- kesterite CZTSe: DFT (r2SCAN) hydrostatic bulk modulus 64.1 GPa
- Ca2Ir3InGa4 (P-4m2): DFT (r2SCAN) zz component of the Ca electric-field-gradient tensor in its principal axis system 2.24 ×10²¹ V/m², η of the EFG at Ca 0.08, modulus of the calcium nuclear quadrupole coupling e²Qq/h 2.21 MHz, highest Ca NQR frequency 0.474 MHz, zz component of the In electric-field-gradient tensor in its principal axis system 6.77 ×10²¹ V/m², η of the EFG at In 0.00
- C15H10F5NO (Cc): r2SCAN+rVV10 number of electrons in occupied 2p states per C atom 2.6, DOS-weighted average of E − E_VBM over occupied C 2p states -4.97 eV, number of electrons in occupied 1s states per H atom 0.7, DOS-weighted average of E − E_VBM over occupied H 1s states -5.19 eV, number of electrons in occupied 2p states per O atom 4.7, DOS-weighted average of E − E_VBM over occupied O 2p states -3.14 eV
- La3Mg2Ge4 (C2/m): DFT (r2SCAN) reflectance dip wavelength 720 nm, reflectivity at the dip wavelength 47 %